Formula  Space group  System  Functional  Remark  Result
bare W(110)  -  tetrakis(dimethylamido)hafnium adsorbed on a full inhibitor layer of ethanol (bound by EtOH → C2H5O* + ½ H2; 6.7 per nm²), less one molecule per cell,, 1.48 nm² cell  optB88-vdW//r2SCAN+rVV10  not checked against measurements; its electronic state is in doubt; the reference layer relaxed to a lower form  molecular adsorption energy (negative if bound) -0.84 eV
the reaction Al(N(CH3)2)I* → AlI* + N(CH3)2* on Al-terminated γ-TiAl(110)  -  -  optB88-vdW//rev-vdW-DF2  this method puts whole depositions too far uphill  reaction energy E_rxn, non-interacting separate adsorbates 0.44 eV
H atom transfer from adsorbed CNH₂ to the Al-terminated θ-CuAl₂(001) surface, leaving CNH*  -  -  optB88-vdW//rev-vdW-DF2  the same calculation in rev-vdW-DF2 missed its lab check  activation barrier relative to the adsorbed reactant 1.20 eV
bare NiAl(110)  -  Cl atom (in Cl3Si; bonded to Si, and to Al of the surface) of reacted SiCl4 (split into Cl3Si (on Al and Ni) and Cl (on Al and Ni)), coverage 1.08 per nm²  RPBE ΔSCF on r2SCAN+rVV10 geometries  not checked against measurements; other products may be lower  chemical shift of the chlorine 2p3/2 binding energy relative to chlorine bonded to silicon in SiCl₄ vapour, corrected by adding the work function of the adsorbate-free surface -2.80 eV
electron-attachment-induced cleavage of vapor-phase TaF(OH) into neutral Ta(OH) and the atomic fluorine anion  -  -  B2GP-PLYP-D3(BJ)//ωB97X-D3(BJ)  not checked against measurements; a ground state's spin is unsure; spin-contaminated  thermochemical threshold at 0 K 3.40 eV
hydroxylated anatase TiO₂(001) slab with 4.7 terminally bound OH per nm² of surface  -  O atom (in C2F3O2; bonded to C; accepting an H bond from O) of the adsorbed product of the step OH* + CF3COOH → O2CCF3* + H2O, coverage 0.78 × 10¹⁴ cm⁻²  PBEsol ΔSCF on r2SCAN+rVV10 geometries  not checked against measurements; the real surface's full reconstruction is left out; the product may have lower forms  chemical shift ΔEb of the oxygen 1s binding energy relative to oxygen bonded to carbon in CF₃COOH vapour -1.87 eV
monoclinic (P21/c) Hf0.5Zr0.5O2 with Sc on 6.25% of the cation sites and compensating vacancies on 1.56% of the O sites  -  stress-free, one quasi-random Hf15Zr15Sc2O63 cell  r2SCAN+rVV10  -  mean Born charge of scandium 3.89 e; mean Born charge of hafnium 5.14 e; mean Born charge of zirconium 5.23 e; mean Born charge of oxygen -2.59 e
amorphous In-Ga-Zn oxide (In:Ga:Zn = 10:1:1)  -  In atom (bonded to 5 O; 3.52 Å from the defect) (the higher in coupling of 2 such) at an O vacancy holding two H (charge 0; as two H on metals; the missing O was bonded to 2 In, 1 Ga and 1 Zn; nearest metals Ga at 2.2 Å, Zn at 2.2 Å, In at 2.2 Å, In at 2.3 Å and In at 3.6 Å)  LAK on r2SCAN geometries  such values missed their lab check, which had only other elements; a learned potential made the glass; the sign means little, as η is near 1  ¹¹⁵In NQCC (C_Q) 146 MHz
cerium-doped HfO₂ in the polar Pca2_1 phase, Ce on 12.5% of cation sites  -  (111) film, equibiaxial strain 0%, one SQS realization, cell contents Hf₂₈Ce₄O₆₄  HSE06 on r2SCAN+rVV10 geometries  not checked against measurements  calculated Eg (counting any defect levels) 3.9 eV
carbon–tellurium neutral-atom pair in isolation  -  lowest electronic state obtained, classical binary collision, repulsive part of the potential only, carbon on tellurium at rest, incident energy in the lab frame  scalar-relativistic r2SCAN  not checked against measurements  Sn(E = 109 eV) 51.3 eV Å²; Sn(E = 328 eV) 86.3 eV Å²; Sn(E = 1094 eV) 136 eV Å²; Sn(E = 3282 eV) 176 eV Å²
the reaction Al(CH3)3Br* → Al(CH3)3* + Br* on Al-terminated Al3Ti(110)  -  -  r2SCAN+rVV10//rev-vdW-DF2  the same calculation in rev-vdW-DF2 missed its lab check; only an estimate, as no saddle converged  activation barrier relative to the adsorbed reactant 0.25 eV
rutile SnO2  P42/mnm  Fe on Sn's site, charge -1, spin 5/2, about D2h symmetry, nucleus: O with 2 Sn at 2.04 Å and 1 Fe at 2.05 Å, 2.05 Å from the atom with the most spin, mean of 2 alike  HSE06 hybrid DFT  -  smallest-magnitude principal value of the ¹⁷O hyperfine tensor -11.0 MHz; ¹⁷O principal hyperfine coupling constant (middle by magnitude) -12.6 MHz; oxygen-17 hyperfine interaction tensor eigenvalue farthest from zero -18.1 MHz; core spin-polarisation contribution to A_iso(¹⁷O) 2.02 MHz
chlorinated m-HfO₂(1̄11) with 9.2 Cl/nm²  -  reaction Hf(acac)* + 3 Cl* → Hf vacancy + HfCl3(acac)(g) at a top Hf atom (originally bonded to 4 O and 3 Cl), periodic surface cell, 1.31 nm² in area  r2SCAN+rVV10  not checked against measurements; includes the strain of a crowded layer; may include a rearrangement of the surface  energy change on desorption of the etch product 2.16 eV
Al(Me-amd)(CH3) adsorbed on Al-terminated RuAl(100)  -  Me-amd: N,N'-dimethylacetamidinate  rev-vdW-DF2  -  intra-adsorbate C–C bond length 1.52 Å
NbRh  Pmma  -  LAK  not checked against measurements; the lattice has imaginary phonons at 295 K in one or more functionals  total Fermi surface area, summed over both spins 37.1 Å⁻²; mean Fermi velocity vF 5.02 ×10⁵ m/s; density of states at the Fermi level 0.792 states/(eV atom)
Rh(CH₂CHCH₂)(CO)₂* → Rh(CO)₂* + CH₂CHCH₂* on Si-terminated RhSi(011) (MnP-type, b < a < c)  -  -  rev-vdW-DF2  this method puts whole depositions too far uphill  reaction energy E_rxn, non-interacting separate adsorbates -0.45 eV